DFT results

compound & symmetry & case & theory & remark & result & experiment \\
\hline
MgIn2GeN4 & Pmm2, no. 25 & lattice parameters set to MgIn2SnN4 values & BLYP & - & electronic DOS in a window of about ±0.2 eV centered on the Fermi energy 0.091 states/eV per atom & - \\
1T-NbS2 & - & -1.5% [0001] uniaxial strain, lateral dimensions fixed & rev-vdW-DF2 & - & electronic DOS in a window of about ±0.2 eV centered on the Fermi energy 0.576 states/eV per atom; Fermi-surface average of vF 4.608 10⁵ m/s; E_strain 1.100 meV per atom; uniaxial normal stress (compression negative) -0.964 GPa & - \\
V3W5 & Im-3m, no. 229 & - & PBEsol & - & electronic DOS in a window of about ±0.2 eV centered on the Fermi energy 0.546 states/eV per atom; G_VRH 116.6 GPa; modulus of elasticity (Hill average) 307.4 GPa; elastic stiffness c11 469.0 GPa; elastic stiffness c12 186.7 GPa; elastic stiffness c44 102.7 GPa & - \\
CaLaZn & I4mm, no. 107 & +0.8% uniaxial deformation along [100] & PBEsol & - & electronic DOS in a window of about ±0.2 eV centered on the Fermi energy 0.826 states/eV per atom; Fermi-surface average of vF 2.875 10⁵ m/s; E_strain 0.272 meV per atom; uniaxial normal stress (compression negative) 0.375 GPa & - \\
TiMnFePt & Pmmm & - & r²SCAN & doubtful & electronic DOS in a window of about ±0.2 eV centered on the Fermi energy 0.552 states/eV per atom; Fermi-surface average of vF 3.075 10⁵ m/s; spin polarization ratio near the Fermi energy -75.33 %; largest atomic spin magnetic moment 3.624 μ_B & - \\
NiAg2CuSn4 & C2/m, no. 12 & - & r²SCAN & - & electronic DOS in a window of about ±0.2 eV centered on the Fermi energy 0.337 states/eV per atom & - \\
CsHgBr3 & Pm-3m & - & PBEsol & - & electronic DOS in a window of about ±0.2 eV centered on the Fermi energy 0.179 states/eV per atom & - \\
tetragonal WB & - & - & r²SCAN & - & electronic DOS in a window of about ±0.2 eV centered on the Fermi energy 0.279 states/eV per atom; G_VRH 221.7 GPa; modulus of elasticity (Hill average) 552.1 GPa; elastic stiffness c11 599.5 GPa; elastic stiffness c12 236.9 GPa; elastic stiffness c13 240.3 GPa & WB (β, orthorhombic Bf CrB-type, Cmcm): Young's modulus = 608 GPa \\